Crystal; System; Theory; Remark; Shortest adsorbate–surface Br–Ir distance [Å]; Largest Δd(Br-Br) on adsorption [Å]
Br₂ on Ir(111) with one fcc-hollow O per four surface Ir atoms in a (2×2) arrangement; coverage 0.98 per nm², intact; r²SCAN+rVV10; at best metastable, as a reacted form is lower in r2SCAN+rVV10; 2.45; 0.206